Simulation summary

## the aqueous cleavage of the V-O bond of VO(OH)2-OVO(OH)2 (a cluster model of V2O5) by H2O2 (keeping its O-O bond), 3 further explicit waters, etchant at 1 mol/L, a path on which the metal first binds the new group
PBE0-D3(BJ)/SMD//B3LYP-D4 results
remark: this method missed its lab check; in ωB97M-V/SMD it lies below a neighboring minimum, so is no barrier from that side; includes the metal's uptake of water; the metal may hold too few waters; forms with a further bridge, which can be much lower, were left out
free energy of the hydrogen-transfer transition state TS2 with respect to the isolated reactants at 25 °C: 31.1 kJ mol⁻¹

## otherwise hydrogen-covered (0001) face of 4H-SiC with bilayer steps, reaction C2H2(g) → C2H2* (addition to dangling bonds; one C atom bonds to each site) at an atom of a step's edge and a top atom bonded to it (bare C and bare Si), cell cross-section 2.62 nm² parallel to the surface
r2SCAN+rVV10 results
zero-point vibrational contribution to the activation energy out of the adsorbed precursor state: -0.02 eV
zero-point vibrational energy (ZPVE) correction to the TS energy, relative to the separated reactants: 0.03 eV
zero-point correction to E_ads before reaction: 0.04 eV
ZPE correction to the reaction energy, separated reactants → product: 0.17 eV

## gaseous IrOF⁻, doublet, anion of: fluorooxoiridium
ωB97M-V//ωB97X-D3(BJ) results
electronic energy of the quartet relative to the doublet: 0.32 eV

## diffusion of the Si self-interstitial along the (111) twin boundary in MnP-type NiSi
DFT-PBEsol results
remark: not checked against measurements
migration energy barrier in the [1-10] direction: 1.68 eV
migration barrier in the plane, perpendicular to [1-10]: 1.77 eV

## SiH(CH3)3* → Si(CH3)3* + H* on Ru(0001) already carrying 11.8 × 10¹⁴ Si adatoms/cm², 1.02 nm² of surface per periodic cell
harmonic transition-state theory on RPBE//rev-vdW-DF2 results
remark: the surface itself rearranges; counts from the reactant's rearranged layer; may be too fast, as any rise to the separated fragments isn't counted
log10 of the reactive sticking coefficient at 300 °C: -8.8

## iridium (Ir) (space group Fm-3m), randomly distributed Al_Ir substitutional defects, concentration of 5.8 per 100 host sites
LDA on PBEsol geometries results
electronic density of states at the Fermi energy, N(EF): 0.87 states/(eV atom)

## Ge–Si bond oxidation in Ge(SiH3)(OH)2-SiH3 (SiGe model cluster) by aqueous HO2⁻, 1 further explicit water, etchant at 1 mol/L, multistep oxidation
r2SCAN-D4/SMD//B3LYP-D4 results
remark: this method missed its lab check; the change with temperature is unreliable; with so few waters the separated reactants lie too high, so the etchant seems too reactive; ωB97M-V's barriers for Ge and SiGe are far above those from measured etch rates
log10 k (Eyring, per bond, k in s⁻¹, 80 °C, 1 M etchant): 9.8

## gaseous AlMe2(StBu), name: (tert-butanethiolato)dimethylaluminium
binary-encounter-Bethe (BEB) theory on Hartree-Fock orbitals with an ωB97M-V threshold results
remark: not checked against measurements
total electron impact ionisation cross-section at 70 eV: 23.2 Å²
total electron impact ionisation cross-section at 100 eV: 22.2 Å²
total electron impact ionisation cross-section at 200 eV: 17.2 Å²
total electron impact ionisation cross-section at 500 eV: 9.84 Å²
total electron impact ionisation cross-section at 1000 eV: 5.91 Å²

## polar orthorhombic (Pca2_1) ZrO2, Ga on 6.25% of cation sites, Sc on 6.25% of cation sites, compensating O vacancies on 3.12% of O sites, fully relaxed, one Zr28Ga2Sc2O62 special quasirandom structure (SQS), single-domain, x_1 along the long axis and x_3 along P, with P referenced to fluorite
r2SCAN+rVV10 results
remark: not checked against measurements; the polar phase is strongly distorted
second-order elastic constant C44: 61 GPa
second-order elastic constant C55: 54 GPa
second-order elastic constant C66: 86 GPa

## amorphous SiBCN containing 8 atomic percent hydrogen (modeled as Si28B24N54C8H10), one H2O molecule, at one supercell's bottleneck, with a closest O–H contact of 2.06 Å and its centre 2.17 Å from the nearest atom of the empty host
rev-vdW-DF2 on r2SCAN+rVV10 geometries results
remark: not checked against measurements; the glass is a bond-switching model; for the intact gas, which may also react with the glass; what the saddle joins is unconfirmed; the barrier is only a lower bound for its path
percolation barrier for permeation through the glass, measured from the free gas: 0.44 eV
diffusion energy barrier ΔE_diff (top of the easiest pathway through the glass, with the lowest-energy site as zero): 1.49 eV

## intermediate in the aqueous cleavage of the Si-O bond of Si(OH)3-OSi(OH)3 (a cluster model of SiO2) by acid hydrolysis with H3O⁺, 2 further explicit waters, etchant at 1 mol/L, associative path; at this point: adduct
B3LYP-D4/C-PCM results
length of the Si–O bond to the leaving group: 1.821 Å

## EtCp–SiH3 bond cleavage in adsorbed cyclo[C(CH2CH3)(SiH3)CHCHCHCH] on Si-terminated CoSi2(111) (both fragments adsorbed)
optB88-vdW//rev-vdW-DF2 results
remark: not checked against measurements
ΔE_rxn (species adsorbed separately): -0.92 eV

## aqueous cleavage of the Si-Si bond of SiH3-SiH3 (a cluster model of silicon) by HF with acetic acid, with 3 extra waters treated explicitly, 1 mol L⁻¹ preassembled etchant, direct pathway involving no adduct
PBE0-D3(BJ)/SMD//B3LYP-D4 results
remark: this method missed its lab check; the change with temperature is unreliable
log10 of the Eyring rate constant per bond (s⁻¹) at 80 °C and 1 M preassociated etchant: -4.6

## SiCH2CHCH2 on Co/Si-terminated CoSi(100)
optB88-vdW//rev-vdW-DF2 results
remark: the same calculation in rev-vdW-DF2 missed its lab check
ΔE_form with CH4, SiH4 and H2 gases as the energy reference: 1.66 eV

## low-density amorphous InGaZnO4 (5.53 g/cm³), Zn atom (bonded to 4 O; 3.12 Å from the defect) at an O vacancy (charge 0; the missing O was bonded to 2 In and 2 Zn; nearest metals In at 1.6 Å, In at 1.9 Å, Zn at 2.4 Å, Zn at 3.1 Å and Ga at 3.6 Å)
DFT-r2SCAN results
remark: not checked against measurements; a learned potential made the glass; with the core hole its sign may differ
Zn 1s binding energy shift without final-state effects, relative to the Zn average in the defect-free film: 0.59 eV
defect-induced initial-state shift in the Zn 1s binding energy of the same atom: 0.36 eV

## amorphous oxide of Ga and Zn in the atomic ratio 5:1, O atom (of a hydroxyl; neighbours Ga at 1.95 Å (which has 4 O), Ga at 1.99 Å (5 O); H at 0.977 Å; 0.98 Å from the defect) at interstitial H (charge +1; as a hydroxyl; nearest metals Ga at 2.5 Å, Ga at 2.5 Å, Zn at 2.6 Å, Zn at 2.9 Å and Ga at 3.1 Å)
LAK on r2SCAN geometries results
remark: such values missed their lab check; a learned potential made the glass
¹⁷O quadrupolar coupling constant C_Q: -6.42 MHz
quadrupolar asymmetry: 0.74

## β-Si3N4(10-10) with 4.5 NH2 and 4.5 NH per nm², recoil ejection of NH2 from the surface, kick along the outward normal to the group NH2 as a whole, which has 1 N-Si bond to the surface and whose N lies 0.52 Å below the highest atom, 1.32 nm² cell at 0 K
DFT-r2SCAN results
remark: on a coarse k-mesh that may miss the band edges
computed energy gap of the slab prior to the recoil event: 4.38 eV

## P42/nmc tetragonal ZrO2, Cr on 6.25% of cation sites, compensating O vacancies on 1.56% of O sites, zero stress, one Zr30Cr2O63 special quasirandom structure (SQS)
r2SCAN+rVV10 results
mean Z* of Cr: 3.35 e
mean Z* of Zr: 5.41 e
mean Z* of O: -2.68 e

## Mo (110), bare, reaction Mo(MeCp)(CO)2(NO) → O* + C8H7MoNO2* (Mo(MeCp)(CO)2(NO) = dicarbonyl(methylcyclopentadienyl)(nitrosyl)molybdenum) at a full inhibitor layer of bis(dimethylamino)dimethylsilane (bound by SiMe2(NMe2)2 → SiC6H17N2* + ½ H2; 2.0 per nm²), less one molecule per cell,, cell footprint 1.54 nm²
optB88-vdW//r2SCAN+rVV10 results
remark: not checked against measurements; from a constrained structure, not a true saddle
ETS − E(separated reactants): -7.08 eV
transition-state destabilization by the inhibitor (positive if raised), inhibited minus uninhibited surface at their respective best sites: -1.10 eV

## clean (100)-oriented tungsten surface, one impact of a neutral 8 eV He atom, incident along the normal, on a line that passes 1.18 Å from W at the top and 1.79 Å from W at the top, slab at 0 K, at the moment of the greatest force on the projectile
DFT-r2SCAN results
remark: not checked against measurements; one trajectory, not a mean
PE vs. resting slab + distant projectile: 4.92 eV

## bare TiN(100), Si atom (in C3H9Si; bonded to 3 C, and to N of the surface) of the adsorbed product of the step SiMe3Cl → SiMe3* + Cl*, coverage 0.86 per nm²
PBEsol ΔSCF on r2SCAN+rVV10 geometries results
remark: its lab check passed, but had no case like this; the product may have lower forms
Si 2p3/2 XPS peak position on a Fermi-referenced binding-energy scale calibrated with one measured line: 101.44 eV

## hydroxylated m-HfO2(-111) with terminal and bridging OH coverages of 2.3 and 2.3 nm⁻², Hf atom (in C3H9HfNO; bonded to N and O, and to 3 O of the surface) of the adsorbed product of the step (O)2Hf(NEtMe)2* + H2O → (O)2Hf(NEtMe)(OH)* + HNEtMe (earlier: Hf(NEtMe)4 binds at O-H and loses NEtMe as HNEtMe, then the grafted group loses NEtMe as HNEtMe to another O-H), at a coverage of 0.76/nm²
PBEsol ΔSCF on r2SCAN+rVV10 geometries results
remark: its lab check passed, but had no case like this; the product may have lower forms; less sure for a transition metal in a compound
Hf 4f7/2 BE shift from the substrate signal: -0.48 eV

## H-capped silicon (100)-(2×1) surface, one H on each atom of the dimers, MoCl5 adsorbed on a full inhibitor layer of butylphosphonic acid (bound by BuPO3H2 + H* → PC4H10O3* + H2; 5.1 per nm²), less one molecule per cell,, 1.18 nm² supercell, gas pressure 10 Pa
transition-state theory on rev-vdW-DF2//r2SCAN+rVV10 results
remark: not checked against measurements; with estimated vibrations
base-10 logarithm of the equilibrium fractional coverage of the intact adsorbate at 400 °C, without reactions: -8.8

## Co (0001), bare, aniline adsorbed, cell footprint 0.84 nm²
transition-state theory on r2SCAN+rVV10 results
kB T² d ln k_des/dT for molecular desorption at 250 °C: 2.07 eV
log10(ν_des / s⁻¹) for desorption of the intact molecule at 250 °C: 18.7
log10[k_des,mol (s⁻¹)] at 150 °C: -6.0
log10[k_des,mol (s⁻¹)] at 250 °C: -1.2
log10[k_des,mol (s⁻¹)] at 350 °C: 2.0
log10[k_des,mol (s⁻¹)] at 450 °C: 4.2